Computed values

CF2 adsorbed on GaN(10-10) carrying a single OH on every top-layer Ga and a single H on every top-layer N, coverage 1.01 per nm², reacted: CHOF2 (with OH from the surface, on Ga) by ωB97M-V//r2SCAN+rVV10 (remark: not checked against measurements; other products may be lower) => reactive adsorption energy from the gas (negative if exothermic) -2.00 eV
GeH4 adsorbed on bare β-Si3N4(0001), coverage 0.67 per nm², reacted: split into GeH3 (on N and Si) and H (on Si), 1 Ge-H bond opened by RPBE-D3//r2SCAN+rVV10 (remark: not checked against measurements; the surface is metastable, as it has a lower form; other products may be lower) => reactive adsorption energy from the gas (negative if exothermic) -3.05 eV